Computed values

Ge on Si's site near the interface of pseudomorphic Si0.5Ge0.5 on Si(001), 2.0 Å into the Si from interface 1, at a site bonded to 4 Si, Fermi level at the VBM of Si0.5Ge0.5, against Ge and Si by HISS (remark: one site in one model; not checked against measurements) → defect formation energy in charge state 0 0.01 eV
an extra Y atom in organosilicate glass (SiCOH) with CH2 as a quarter of its bridges, charge +2, Fermi level at mid-gap, mean over cells' lowest sites by PBEsol on r2SCAN geometries (remark: not checked against measurements; the glass is a bond-switching model) → dissolution energy relative to bulk Y 1.38 eV, insertion energy relative to an isolated Y atom -3.23 eV
initially bare GaN(10-10), after adsorbing 18.3 H per nm², reaction H(g) → H(surface), 0.99 nm² cell by r2SCAN+rVV10 (remark: not checked against measurements; a rebuilt layer, which a real surface needn't reach) → average reaction energy from zero to this coverage -2.91 eV
m-zirconia, Pd on the Zr site, charge -1, spin 1/2, about C1 symmetry, nucleus: O with 1 Pd at 2.14 Å and 3 Zr at 2.16 to 2.27 Å, 2.14 Å from the atom with the most spin by HSE06 → smallest-magnitude principal value of the ¹⁷O hyperfine tensor -6.50 MHz, intermediate-magnitude principal value of the ¹⁷O hyperfine tensor -6.72 MHz, largest-magnitude principal value of the ¹⁷O hyperfine tensor -16.1 MHz, A_iso^core(¹⁷O) 1.88 MHz